Computed values

Task: estimate the r2SCAN result for hexagonal InIr2Mg3La3 [P-62m].
Answer: width of hyperbolic range 0.00 eV and mean interband ε2 from 800 to 2500 nm 36

Q: What does r2SCAN give for trigonal Cu8Sc3Ca [P3m1]?
A: The width of hyperbolic range is 0.00 eV and the mean interband ε2 from 800 to 2500 nm is 43.

Q: What does r2SCAN give for monoclinic Au4Sr3Si2 [C2/m]?
A: The width of hyperbolic range is 0.00 eV and the mean interband ε2 from 800 to 2500 nm is 40.

Q: What does r2SCAN give for tetragonal GaZn7Y2 [P-4m2]?
A: The width of hyperbolic range is 0.00 eV and the mean interband ε2 from 800 to 2500 nm is 29.

Q: What does r2SCAN give for tetragonal PbPdMg5 [P4/mmm]?
A: The width of hyperbolic range is 0.00 eV and the mean interband ε2 from 800 to 2500 nm is 28.

Q: What does r2SCAN give for orthorhombic Sn2LiNaS4 [Fmm2]?
A: The width of hyperbolic range is 1.36 eV and the mean interband ε2 from 800 to 2500 nm is 1.9.

Task: estimate the r2SCAN result for tetragonal Zn2HfSc3 [P4/mmm].
Answer: width of hyperbolic range 0.00 eV and mean interband ε2 from 800 to 2500 nm 28

Q: What does r2SCAN give for orthorhombic Ni2YLa [Pmc2_1]?
A: The width of hyperbolic range is 0.00 eV and the mean interband ε2 from 800 to 2500 nm is 40.

Task: estimate the r2SCAN result for tetragonal ZnNb2 [P4_2/mnm].
Answer: width of hyperbolic range 0.00 eV and mean interband ε2 from 800 to 2500 nm 65

Task: estimate the r2SCAN result for tetragonal AlGa3Ir4Ca2 [P-4m2].
Answer: width of hyperbolic range 0.00 eV and mean interband ε2 from 800 to 2500 nm 36

Q: What does r2SCAN give for tetragonal Sn2GaMg [P4/mmm]?
A: The width of hyperbolic range is 0.00 eV and the mean interband ε2 from 800 to 2500 nm is 51.

Task: estimate the r2SCAN result for ThTiPt4Al2 [R-3m].
Answer: width of hyperbolic range 0.00 eV and mean interband ε2 from 800 to 2500 nm 54

Q: What does r2SCAN give for tetragonal Ga2Ni2Ca [I4/mmm]?
A: The width of hyperbolic range is 0.00 eV and the mean interband ε2 from 800 to 2500 nm is 31.

Q: What does r2SCAN give for tetragonal Ga12CuY3 [P4/mmm]?
A: The width of hyperbolic range is 0.00 eV and the mean interband ε2 from 800 to 2500 nm is 61.

Q: What does r2SCAN give for Mg3Ag5 [P4/mmm]?
A: The width of hyperbolic range is 0.00 eV and the mean interband ε2 from 800 to 2500 nm is 30.

Q: What does r2SCAN give for orthorhombic Ag2Zr3Mg2 [Cmmm]?
A: The width of hyperbolic range is 0.00 eV and the mean interband ε2 from 800 to 2500 nm is 50.

Q: What does r2SCAN give for orthorhombic In4Rh2YSr [Amm2]?
A: The width of hyperbolic range is 0.00 eV and the mean interband ε2 from 800 to 2500 nm is 30.

Task: estimate the r2SCAN result for Pd2CuAl [P4/mmm].
Answer: width of hyperbolic range 0.00 eV and mean interband ε2 from 800 to 2500 nm 37

Task: estimate the r2SCAN result for trigonal Sn3Cu8Ca [P3m1].
Answer: width of hyperbolic range 0.00 eV and mean interband ε2 from 800 to 2500 nm 67

Q: What does r2SCAN give for Zr2Rh2Ga3 [C2/m]?
A: The width of hyperbolic range is 0.00 eV and the mean interband ε2 from 800 to 2500 nm is 28.

Task: estimate the r2SCAN result for hexagonal Sn2Al3AuLa3 [P-62m].
Answer: width of hyperbolic range 0.00 eV and mean interband ε2 from 800 to 2500 nm 29

Task: estimate the r2SCAN result for tetragonal Pd3RhSr2Ge4 [P-4m2].
Answer: width of hyperbolic range 0.00 eV and mean interband ε2 from 800 to 2500 nm 35

Q: What does r2SCAN give for hexagonal TlLu2C [P6_3/mmc]?
A: The width of hyperbolic range is 0.36 eV and the mean interband ε2 from 800 to 2500 nm is 18.

Task: estimate the r2SCAN result for monoclinic Sn4InMg [C2/m].
Answer: width of hyperbolic range 0.00 eV and mean interband ε2 from 800 to 2500 nm 70